1. Cu in Fm-3m, twin lamella three spacings thick on (111), both faces together: RPBE on r2SCAN geometries (remark: not checked against measurements) fault energy 39.8 mJ/m²
2. gallium arsenide in F-43m, cubic, coherent twin interface on the (111) plane, rotational twin, ε<sub>zz</sub> = +3% (z normal to the twin plane), with the work term at that fixed stress included: HSE06 on r2SCAN geometries (remark: not checked against measurements) fault energy 16.6 mJ/m²
3. gallium phosphide in F-43m, cubic, coherent twin interface on the (111) plane, rotational twin, ε<sub>zz</sub> = +3% (z normal to the twin plane), with the work term at that fixed stress included: HSE06 on r2SCAN geometries (remark: not checked against measurements) fault energy 12.0 mJ/m²
4. GaSb in F-43m, coherent twin boundary on (111), a rotation twin, with 10×10²⁰ free holes per cm³: LDA on r2SCAN geometries (remark: not checked against measurements) fault energy 21.4 mJ/m²
5. zinc oxide in P6<sub>3</sub>mc, hexagonal, intrinsic I<sub>1</sub> fault on the (0001) plane, in-plane biaxial strain of +2% (positive = tensile): LDA on r2SCAN geometries (remark: not checked against measurements) fault energy 40.1 mJ/m²
6. cadmium sulfide in P6<sub>3</sub>mc, hexagonal, IDB* configuration of the (10-10) inversion domain boundary, laterally displaced from the ideal geometry, in-plane biaxial strain ε = −2%: HSE06 on r2SCAN geometries (remark: not checked against measurements) fault energy 112 mJ/m²
7. TaIr<sub>3</sub> in Pm-3m, cubic, superlattice extrinsic stacking fault (SESF) on (111), two neighbouring planes each slipped by 1/3[-1-12]: LDA on r2SCAN geometries (remark: the same calculation in r2SCAN missed its lab check) fault energy 41.7 mJ/m²
8. AlSb in F-43m, intrinsic stacking fault on (111), under 2% compressive biaxial strain in the plane: HSE06 on r2SCAN geometries (remark: not checked against measurements) fault energy 18.1 mJ/m²
9. AlN in P63mc, inversion domain boundary of the type IDB* on (10-10), with 10×10²⁰ free holes per cm³: LDA on r2SCAN geometries (remark: not checked against measurements) fault energy 254 mJ/m²
10. (111) ISF in zb-Zn<sub>0.833</sub>Mg<sub>0.167</sub>Se (random alloy), no solute enrichment or depletion: r2SCAN (remark: this method missed its lab check) fault energy 10.5 mJ/m²
11. BN in F-43m, antiphase boundary on (110), after sliding sideways from the ideal structure: LDA on r2SCAN geometries (remark: not checked against measurements) fault energy 5983 mJ/m²
12. molybdenum disilicide in I4/mmm, tetragonal, (110) SF, 1/4[1-11] shift, stretched by 3% perpendicular to the fault, work against the constant load included: LDA on r2SCAN geometries (remark: the same calculation in r2SCAN missed its lab check) fault energy 371 mJ/m²
13. ZnSe in F-43m, antiphase boundary on (112), after sliding sideways from the ideal structure, mean of two inequivalent boundaries: LDA on r2SCAN geometries (remark: not checked against measurements; the two boundaries charge each other, so it depends on their spacing) fault energy 1883 mJ/m²
14. deformation-type (intrinsic) stacking fault on (111) in a random fcc Cu<sub>0.917</sub>Pd<sub>0.083</sub> alloy, no solute enrichment or depletion: PBEsol on r2SCAN geometries (remark: the same calculation in r2SCAN missed its lab check) fault energy 60.8 mJ/m²
15. silicon in Fd-3m, cubic, twin lamella with a thickness of 3d (d = interplanar spacing) on (111), for the pair of bounding faces: LDA on r2SCAN geometries (remark: not checked against measurements) fault energy 15.8 mJ/m²
16. C in Fd-3m, intrinsic stacking fault on (111), under 2% compressive biaxial strain in the plane: HSE06 on r2SCAN geometries (remark: not checked against measurements) fault energy 198 mJ/m²
17. W in Im-3m, coherent twin boundary on (112), under 3% tensile strain along the plane's normal, counting the work against that constant stress: r2SCAN (remark: not checked against measurements) fault energy 681 mJ/m²
18. cadmium telluride in F-43m, cubic, ISF lying in the (111) plane, n-type, carrier concentration 10×10²⁰ cm⁻³: LDA on r2SCAN geometries (remark: not checked against measurements) fault energy 26.0 mJ/m²
19. boron arsenide in F-43m, cubic, coherent twin interface on the (111) plane, rotational twin, ε<sub>zz</sub> = +3% (z normal to the twin plane), with the work term at that fixed stress included: r2SCAN (remark: not checked against measurements) fault energy -1.4 mJ/m²
20. Pd in Fm-3m, extrinsic stacking fault on (111): PBEsol on r2SCAN geometries (remark: not checked against measurements) fault energy 163 mJ/m²
21. indium arsenide in F-43m, cubic, antiphase domain boundary on (110), translated parallel to the fault from the ideal position, 10×10²⁰ valence-band holes per cm³: PBEsol on r2SCAN geometries (remark: not checked against measurements) fault energy 284 mJ/m²